gas-phase dissociative electron attachment e⁻ + Ru(dmpd) → Ru⁻ + dmpd, dmpd: 2,4-dimethylpentadienyl | r²SCAN-D4//ωB97X-D3(BJ) (remark: not checked against measurements; an atom's spin-orbit lowering may be too small) | thermochemical threshold energy at 0 K 2.15 eV
CH₃C(CH₂)C(CH₂)CH₂* ⟶ CH₂C(CH₂)C(CH₂)CH₂* + H* dissociation on the mixed Ru/Si-terminated (110) facet of RuSi (CsCl type) | harmonic transition-state theory on rev-vdW-DF2 (remark: this method missed its lab check on barriers) | log10 of the forward rate constant in s⁻¹ (200 °C) 4.7 | log10 of the forward rate constant in s⁻¹ (300 °C) 6.1 | log10 of the forward rate constant in s⁻¹ (400 °C) 7.2 | log10 of the backward rate constant in s⁻¹ (300 °C, per site at unit coverages) 8.2
gas-phase dissociative electron attachment e⁻ + ZnEt(OSiH3) → Zn(OSiH3) + C2H5⁻ | PBE0-D3(BJ)//ωB97X-D3(BJ) (remark: not checked against measurements) | thermochemical threshold energy at 0 K 3.28 eV
dissociation of adsorbed Mo(CO)6 into adsorbed Mo(CO)5 and CO on the Si-terminated Mo3Si(110) surface | harmonic transition-state theory on RPBE//rev-vdW-DF2 (remark: the reactant is unbound in this method, so this means little) | log10 of the forward rate constant in s⁻¹ (200 °C) -5.4 | log10 of the forward rate constant in s⁻¹ (300 °C) -2.4 | log10 of the forward rate constant in s⁻¹ (400 °C) -0.3